Within r2SCAN meta-GGA, the (001) face of Zr2Ge (P4/nmm) (film thickness 7.7 Å) is found to have a density of states within about 0.2 eV of the Fermi level of 1.289 states/eV per atom. Within HSE06 hybrid DFT, Te substituting for P (next to 8 K and 3 Rb) in RbK5P2 (P3m1) (1 in 6) is found to have a calculated widest gap near the Fermi level of 0.501 eV and a calculated gap between filled and empty levels of 0.000 eV.